{"compound": "monoclinic GaBeCuSeS2", "space_group": "Cc", "method": "r2SCAN+rVV10", "enthalpy of formation [eV per atom]": -0.8}